DFT results

orthorhombic CdMg₃Te₄ (space group Pmn2₁), (010)-oriented surface, against: water / band alignment (HSE06, as a correction to r²SCAN+rVV10) (remark: about 0.4 eV less on a face of like energy) / band-edge overpotential for oxygen evolution χ(O₂) at pH 7 (HSE06): 1.03 eV
LiCuAl2Se4 (space group P2221), (101) surface / band alignment (HSE06, as a correction to r²SCAN+rVV10) (remark: from the mean of two faces 0.9 eV apart; about 0.4 eV more on a face of like energy) / band-edge overpotential for oxygen evolution χ(O₂) at pH 7 (HSE06): 0.63 eV
monoclinic In₂Li₃S₆Y (space group C2/m), (131)-oriented surface, against: water / band alignment (HSE06, as a correction to r²SCAN+rVV10) (remark: about 1.0 eV less on a face of like energy) / band-edge overpotential for oxygen evolution χ(O₂) at pH 7 (HSE06): 0.74 eV / HSE06 limiting driving force for water splitting at pH 7 on the most stable surface: 0.74 eV
orthorhombic Ac₄GaN₅ (space group Cmc2₁), (100)-oriented surface, against: water / band alignment (HSE06, as a correction to r²SCAN+rVV10) (remark: about 0.8 eV more on a face of like energy) / band-edge overpotential for oxygen evolution χ(O₂) at pH 7 (HSE06): -2.58 eV / min(HER margin, OER margin) at pH = 7 from HSE06: -2.58 eV
monoclinic AgNbO₃ (space group P2₁/c), (001)-oriented surface, against: water / band alignment (HSE06, as a correction to r²SCAN) (remark: about 1.1 eV more on a face of like energy) / band-edge overpotential for oxygen evolution χ(O₂) at pH 7 (HSE06): 2.19 eV
orthorhombic AsBeIZn (space group Pna2₁), (010)-oriented surface / band alignment (HSE06, as a correction to r²SCAN+rVV10) (remark: about 0.3 eV less on a face of like energy; a learned potential puts a cut that couldn't be used 0.06 J/m² lower) / band-edge overpotential for oxygen evolution χ(O₂) at pH 7 (HSE06): 0.80 eV / HSE06 limiting driving force for water splitting at pH 7 on the most stable surface: 0.80 eV
orthorhombic AlC₇NSi₇ (space group Pmn2₁), (010)-oriented surface / band alignment (HSE06, as a correction to r²SCAN+rVV10) (remark: from the mean of two faces 0.3 eV apart; about 0.3 eV less on a face of like energy) / band-edge overpotential for oxygen evolution χ(O₂) at pH 7 (HSE06): 0.77 eV / HSE06 limiting driving force for water splitting at pH 7 on the most stable surface: 0.77 eV
hexagonal AlInSe₃ (space group P6₁), (112̄0)-oriented surface, against: water / band alignment (HSE06, as a correction to r²SCAN+rVV10) (remark: about 0.4 eV less on a face of like energy) / band-edge overpotential for oxygen evolution χ(O₂) at pH 7 (HSE06): 1.21 eV